Calculated properties

Within HSE06 on r2SCAN geometries, an O atom (bonded to 3 In and 1 Ga; 2.75 Å from the defect) at an O vacancy (charge +2; the missing O was bonded to 2 In and 1 Ga; nearest metals In at 2.3 Å, In at 2.5 Å, Ga at 3.0 Å, In at 3.2 Å and Ga at 3.4 Å) in InGaZnO4 with an amorphous structure (remark: such values missed their lab check; a learned potential made the glass) is found to have a ¹⁷O quadrupolar coupling constant C_Q of -2.41 MHz.